With r2SCAN+rVV10, we obtain for RbTlS (space group No. 216) a mean atomic volume of 35 Å3/atom.